Calculations on a Si atom (bonded to 4 Cl, and to 2 O of the surface) of intact adsorbed SiCl4 on amorphous InGaZnO4 with 6.9 OH per nm² (coverage 0.86 per nm²) with r²SCAN ΔSCF on r²SCAN+rVV10 geometries (remark: not checked against measurements; one small patch, and a learned potential made the glass; the surface is metastable, as it has a lower form; at best metastable, as a reacted form is lower) yield a core-level Si 2p3/2 binding-energy shift (relative to Si bonded to 4 Cl in gaseous SiCl4) of -1.91 eV, an initial-state part of the Si 2p3/2 shift (relative to Si bonded to 4 Cl in gaseous SiCl4) of -0.53 eV and a final-state (screening) part of the Si 2p3/2 shift (relative to Si bonded to 4 Cl in gaseous SiCl4) of -1.38 eV. Calculations on a Si atom (in C4H13N2Si; bonded to H and 2 N, and to Si of the surface) of the adsorbed product of the step Si-H* + SiH(NMe2)3 → Si-SiH(NMe2)2* + HNMe2 on hydrogen-passivated Si(100)-2×1 surface with a single H on every dimer atom (coverage 0.85 per nm²) with HSE06 ΔSCF on r²SCAN+rVV10 geometries (remark: not checked against measurements; the product may have lower forms) yield a core-level Si 2p3/2 binding-energy shift (relative to Si bonded to H and 3 N in gaseous SiH(NMe2)3) of -1.19 eV. Calculations on a Si atom (in C5H15N2Si; bonded to 2 N and C, and to O of the surface) of the adsorbed product of the step O-H* + SiMe2(NMe2)2 → O-SiMe(NMe2)2* + CH4 on a-SiO2 (4.1 OH/nm²) (coverage 0.69 per nm²) with PBEsol ΔSCF on r²SCAN+rVV10 geometries (remark: not checked against measurements; one small patch, and a learned potential made the glass; the surface is metastable, as it has a lower form; the product may have lower forms) yield a core-level Si 2p3/2 binding-energy shift (relative to Si bonded to 2 N and 2 C in gaseous SiMe2(NMe2)2) of 1.02 eV. Calculations on a Si atom (bonded to N of the surface) of reacted SiCl4 (split into Si (on N) and 4 × Cl (on Ta)) on adsorbate-free cubic-phase TaN(100) with structural distortion (coverage 0.65 per nm²) with r²SCAN ΔSCF on r²SCAN+rVV10 geometries (remark: not checked against measurements; the thin slab distorts; the surface is metastable, as it has a lower form; the slab is probably too thin, so it may be 0.4 eV off; other products may be lower) yield a core-level Si 2p3/2 binding-energy shift (relative to Si bonded to 4 Cl in gaseous SiCl4, after adding the adsorbate-free surface's work function) of -5.66 eV, an initial-state part of the Si 2p3/2 shift (relative to Si bonded to 4 Cl in gaseous SiCl4, after adding the adsorbate-free surface's work function) of -3.38 eV and a final-state (screening) part of the Si 2p3/2 shift (relative to Si bonded to 4 Cl in gaseous SiCl4, after adding the adsorbate-free surface's work function) of -2.28 eV. Calculations on a Si atom (bonded to 3 C and N) of intact adsorbed SiMe3(NMe2) on CoSi2(111) without adsorbates, its outer trilayer consisting of one Co plane between two Si planes (coverage 0.91 per nm²) with PBEsol ΔSCF on r²SCAN+rVV10 geometries (remark: not checked against measurements; the hole is probably overscreened in this small cell) yield a core-level Si 2p3/2 binding-energy shift (relative to Si bonded to N and 3 C in gaseous SiMe3(NMe2), after adding the adsorbate-free surface's work function) of 0.54 eV. Calculations on a Si atom (bonded to 3 H, and to 2 Ni and Si of the surface) of intact adsorbed SiH3 on clean (010) face of orthorhombic NiSi (Pnma, shortest axis b) (coverage 0.89 per nm²) with PBEsol ΔSCF on r²SCAN+rVV10 geometries (remark: not checked against measurements; the thin slab distorts; the surface is metastable, as it has a lower form; at best metastable, as a reacted form is lower) yield a core-level Si 2p3/2 binding-energy shift (relative to Si bonded to 4 H in gaseous SiH4, after adding the adsorbate-free surface's work function) of -2.20 eV. Calculations on a Si atom (bonded to H and 3 C) of intact adsorbed SiHMe3 on clean (0001)-oriented α-Al2O3 surface (coverage 0.73 per nm²) with r²SCAN ΔSCF on r²SCAN+rVV10 geometries (remark: not checked against measurements; at best metastable, as a reacted form is lower) yield a core-level Si 2p3/2 binding-energy shift (relative to Si bonded to H and 3 C in gaseous SiHMe3) of 0.37 eV, an initial-state part of the Si 2p3/2 shift (relative to Si bonded to H and 3 C in gaseous SiHMe3) of 1.35 eV and a final-state (screening) part of the Si 2p3/2 shift (relative to Si bonded to H and 3 C in gaseous SiHMe3) of -0.98 eV. With PBEsol ΔSCF on r²SCAN+rVV10 geometries, we obtain for a Si atom (in ClH2Si; bonded to 2 H and Cl, and to 2 N of the surface) of the adsorbed product of the step N-H* + SiH2Cl2 → N-SiH2Cl* + HCl on AlN (10-10) face with all top aluminum sites singly occupied by NH2 and all top nitrogen sites singly occupied by hydrogen (coverage 1.08 per nm²) (remark: not checked against measurements; the product may have lower forms) a core-level Si 2p3/2 binding-energy shift (relative to Si bonded to 2 H and 2 Cl in gaseous SiH2Cl2) of -3.74 eV. With PBEsol ΔSCF on r²SCAN+rVV10 geometries, we obtain for a Si atom (bonded to 3 H and N) of intact adsorbed SiH3(NiPr2) on a-HfO2 (6.7 OH/nm²) (coverage 0.84 per nm²) (remark: not checked against measurements; one small patch, and a learned potential made the glass) a core-level Si 2p3/2 binding-energy shift (relative to Si bonded to 3 H and N in gaseous SiH3(NiPr2)) of -0.87 eV. With PBEsol ΔSCF on r²SCAN+rVV10 geometries, we obtain for a Si atom (bonded to O and 3 C) of intact adsorbed SiMe3(OMe) on bare TiN(100) surface (coverage 0.86 per nm²) (remark: not checked against measurements; the hole is probably overscreened in this small cell) a core-level Si 2p3/2 binding-energy shift (relative to Si bonded to O and 3 C in gaseous SiMe3(OMe), after adding the adsorbate-free surface's work function) of -0.77 eV. Calculations on a Si atom (in SiH3; bonded to 3 H, and to O of the surface) of reacted trisilylamine (split into SiH3 (on O) and H6NSi2 (on Zr)) on ZrO2(-111) (monoclinic, clean surface) (coverage 0.75 per nm²) with r²SCAN ΔSCF on r²SCAN+rVV10 geometries (remark: not checked against measurements; other products may be lower) yield a core-level Si 2p3/2 binding-energy shift (relative to Si bonded to 3 H and N in gaseous SiH3(NSi2H6)) of -0.72 eV, an initial-state part of the Si 2p3/2 shift (relative to Si bonded to 3 H and N in gaseous SiH3(NSi2H6)) of 0.39 eV and a final-state (screening) part of the Si 2p3/2 shift (relative to Si bonded to 3 H and N in gaseous SiH3(NSi2H6)) of -1.11 eV. Calculations on a Si atom (in C3H9Si; bonded to 3 C, and to O of the surface) of reacted SiMe3(OEt) (split into C3H9Si (on O) and C2H5O (on Mo)) on Mo(110) surface with a 1/2 ML (2×1) oxygen overlayer in threefold sites (coverage 0.89 per nm²) with r²SCAN ΔSCF on r²SCAN+rVV10 geometries (remark: not checked against measurements; other products may be lower) yield a core-level Si 2p3/2 binding-energy shift (relative to Si bonded to O and 3 C in gaseous SiMe3(OEt), after adding the adsorbate-free surface's work function) of -0.04 eV, an initial-state part of the Si 2p3/2 shift (relative to Si bonded to O and 3 C in gaseous SiMe3(OEt), after adding the adsorbate-free surface's work function) of 1.74 eV and a final-state (screening) part of the Si 2p3/2 shift (relative to Si bonded to O and 3 C in gaseous SiMe3(OEt), after adding the adsorbate-free surface's work function) of -1.78 eV. With PBEsol ΔSCF on r²SCAN+rVV10 geometries, we obtain for a Si atom (in H4NSi3; bonded to 2 H and N, and to Ru of the surface) of reacted trisilylamine (split into H4NSi3 (on O and Ru) and 5 × H (on Ru)) on (2×2)-O_hcp/Ru(0001) at θ_O = 0.25 (coverage 0.99 per nm²) (remark: not checked against measurements; other products may be lower) a core-level Si 2p3/2 binding-energy shift (relative to Si bonded to 3 H and N in gaseous SiH3(NSi2H6), after adding the adsorbate-free surface's work function) of -2.10 eV. With RPBE ΔSCF on r²SCAN+rVV10 geometries, we obtain for a Si atom (in SiH; bonded to H, and to 3 Ir of the surface) of the adsorbed product of the step SiH2Cl* → SiH2* + Cl* (earlier: SiH2Cl2 dissociates at its bond to Cl) on adsorbate-free Ir(111) (coverage 0.98 per nm²) (remark: not checked against measurements; one H had left the Si atom beforehand, which the equation doesn't show; the product may have lower forms) a core-level Si 2p3/2 binding-energy shift (relative to Si bonded to 2 H and 2 Cl in gaseous SiH2Cl2, after adding the adsorbate-free surface's work function) of -3.79 eV. Calculations on a Si atom (in Cl4H2NSi2; bonded to N, Cl and Si, and to N of the surface) of the adsorbed product of the step N-Si(SiCl3)Cl2* + NH3 → N-Si(SiCl3)Cl(NH2)* + HCl (earlier: Si2Cl6 binds at N-H and loses Cl as HCl; SiCl3 = trichlorosilyl) on β-Si3N4(0001) surface with 6.0 NH2 and 6.0 NH groups per nm² (coverage 0.67 per nm²) with HSE06 ΔSCF on r²SCAN+rVV10 geometries (remark: not checked against measurements; the product may have lower forms) yield a core-level Si 2p3/2 binding-energy shift (relative to Si bonded to 3 Cl and Si in gaseous Si2Cl6) of -3.45 eV. Calculations on a Si atom (bonded to 2 H and 2 Cl, and to Al of the surface) of intact adsorbed SiH2Cl2 on adsorbate-free Al(111) (coverage 0.91 per nm²) with RPBE ΔSCF on r²SCAN+rVV10 geometries (remark: not checked against measurements; partly dissociated, with a bond stretched by over 18%; at best metastable, as a reacted form is lower) yield a core-level Si 2p3/2 binding-energy shift (relative to Si bonded to 2 H and 2 Cl in gaseous SiH2Cl2, after adding the adsorbate-free surface's work function) of -4.39 eV.